formula & space group & system & theory & remark & result & expt. \\
\hline
LaIrPtSi$_{2}$ & P4/nmm & (1 0 0) slab, 8.4 Å thick film & HSE06 & - & electronic density of states near the Fermi level (within about 0.2 eV) 0.393 states/eV per atom & - \\
NaCl-type InTe & - & arsenic incorporated on the indium sublattice, dopant: As, 6.25% & v2-sregTM & - & electronic density of states near the Fermi level (within about 0.4 eV) 0.429 states/eV per atom & - \\
RuCo$_{2}$CuAl$_{4}$ & C2/m & iridium incorporated on the cobalt sublattice, 1-in-8 replacement & PBEsol & - & substitution energy -0.54 eV & - \\
HfPd$_{2}$In & P4/mmm & silver incorporated on the indium sublattice, with 10% silver and +1.6% equibiaxial strain parallel to (001) in the ordered crystal's frame & HSE06 & - & electronic density of states near the Fermi level (within about 0.4 eV) 0.364 states/eV per atom & - \\
Sr$_{2}$IrZn & R3m & - & PBEsol & - & electronic density of states near the Fermi level (within about 0.2 eV) 0.714 states/eV per atom; mean carrier speed at the Fermi energy 3.964 10⁵ m/s; modulus of rigidity (Hill average) 10.81 GPa; Young's modulus (Voigt–Reuss–Hill average) 28.57 GPa; C$_{11}$ 78.24 GPa; C$_{12}$ 39.48 GPa & - \\
Nb$_{6}$NiAu & Pm-3 & neutral vacant gold site, relative to the pure elements, supercell of 32 atoms & PBEsol & - & formation energy E$_{f}$ 3.57 eV & - \\
NbRuCo$_{4}$ & F-43m & aluminum incorporated on the cobalt sublattice, 1-in-16 replacement & N12 & - & electronic density of states near the Fermi level (within about 0.4 eV) 1.421 states/eV per atom; spin polarisation of the electronic states near the Fermi level -38.43 %; total spin moment m$_{s}$ of the cell 19.86 μ_B; maximum spin magnetic moment on a single atom 1.297 μ_B & - \\
Mo$_{4}$Pd$_{5}$Pt$_{3}$ & C2 & - & AM05 & doubtful: it includes the strain energy of another functional's geometry & formation energy from the elements -0.25 eV/atom & - \\
MgPd$_{3}$P & P2$_{1}$/m & - & PET-MAD-S 1.6 (machine-learned potential) & without LO-TO splitting & ω$_{max}$(Γ) 409 cm⁻¹ & - \\
VCr$_{2}$Mn & F-43m & neutral vacant manganese site, periodic cell with 32 atoms & PBEsol & - & electronic density of states near the Fermi level (within about 0.4 eV) 0.737 states/eV per atom; total spin moment m$_{s}$ of the cell 0.000 μ_B; maximum spin magnetic moment on a single atom 0.000 μ_B & - \\
Pt2SnBi & Pmmn & (001) surface, 14.8 Å film & PBEsol & - & surface energy 0.65 J/m^2 & - \\
Au$_{2}$Cu$_{3}$ & Immm & (0 0 1) slab, 14.6 Å thick film & HSE06 & doubtful: it includes the strain energy of another functional's geometry & surface energy 0.92 J/m^2 & Cu0.6Au0.4 (alloy): mean surface energy 0.93 J/m² (1123 K) \\
RuScK2O6 & Fm-3m, No. 225 & Rb atom occupying a K lattice site, 1 out of 8 & r²SCAN & - & substitution energy 0.34 eV & - \\
NaAgTl$_{2}$F$_{6}$ & R3 & oxygen incorporated on the fluorine sublattice (2-fold site), 1-in-18 replacement & optB88-vdW & - & calculated occupied-unoccupied gap 0.607 eV & - \\
Y5Rh2O12 & C2/m & - & SevenNet-0 (machine-learned potential) & - & bulk modulus K 147 GPa & - \\
L12 Ag$_{3}$In & - & nickel incorporated on the silver sublattice, dopant: Ni, 16.7% & LDA & - & electronic density of states near the Fermi level (within about 0.4 eV) 0.401 states/eV per atom & - \\